r2SCAN run on GdPdSb, thin (10-10)-oriented layer, about 8 Å thick, with Au for the outermost Pd finished: vacuum work function = 4.68 eV